Computed values

formula, space group, functional, magnetization M [μB/atom]
Mn5Cr3, Cmmm, r²SCAN, 0.17
Mn6LaGe6, Amm2, r²SCAN, 0.00
Au2PdMn, P4/mmm, r²SCAN, 0.00
NpSc2K3S6, C2/m, r²SCAN, 0.00
K3Ca2PuO6, C2/m, r²SCAN+U, 0.25
Ag2Sc2PuS6, C2/m, r²SCAN, 0.00
CrFeO3, R-3, r²SCAN+U, 0.40
vanadium(IV) chloride (VCl4), P-1, r²SCAN+U+rVV10, 0.20
NaPu4O12, C2/m, r²SCAN, 0.53
HfZrPdZn, P4mm, r²SCAN, 0.00
TiNb2Zn, P4mm, r²SCAN, 0.00
elpasolite CeNaCs2Cl6, -, r²SCAN+U, 0.10
GaCu2Ni6, P4_2/mnm, r²SCAN, 0.24
RuCuLaBaO6, P1, r²SCAN, 0.00
Co9Nb2Y, R-3m, r²SCAN, 1.19
FeSiB, C2/m, r²SCAN, 0.00
Zn2TaTi3, Pmmm, r²SCAN, 0.00
AcBaRb2F8, I-4m2, r²SCAN, 0.08
SnFeSbO6, P-31c, r²SCAN+U, 0.00
RhCuSr3O6, C2/c, r²SCAN, 0.00
NpBaK2O5, Immm, r²SCAN, 0.00
Ra4La2RuSbO12, R-3m, r²SCAN, 0.00
Pu2InCl6, P-31m, r²SCAN+rVV10, 1.22
In3TaTi6, P2_1/m, r²SCAN, 0.22
CoMnZrP2, I-4m2, r²SCAN, 0.00
YbRh3C, Pm-3m, r²SCAN, 0.00
MgCaSr6, I4/mmm, r²SCAN, 0.21
Mg30MnSnO32, P4/mmm, r²SCAN+U, 0.00
URb2CsBr6, P2_1/c, r²SCAN+U, 0.30
Y5Mg4Al, P4/mmm, r²SCAN, 0.09
Pu2Br4Cl, R-3m, r²SCAN+rVV10, 1.57
AlCo6Ti, P4/mmm, r²SCAN, 0.91